- Ti$_{2}$Rh$_{3}$Cu (P$\bar{3}$m1, No. 164), (10$\bar{1}$0) slab, 7.4 Å thick film: HSE06 hybrid DFT work function 4.0 eV
- La$_{4}$Ag$_{6}$CuNi (Fmm2, No. 42): OFR2 (remark: doubtful: it includes the strain energy of another functional's geometry) E$_{f}$ -0.2 eV per atom
- YSc$_{2}$PtGa$_{3}$Ge$_{2}$ (Amm2, No. 38), (010) slab, 5.9 Å thick film: SevenNet-0 (machine-learned potential) surface energy 1.0 J/m^2
- Au$_{4}$GaSnSb$_{2}$ (I4/mmm, No. 139), neutral antisite antimony on the gold sublattice (SbAu) (next to 1 Ga, 4 Sb and 1 Sn), supercell of 32 atoms: DFT-LDA density of states within about 0.4 eV of the Fermi energy 0.427 states/eV per atom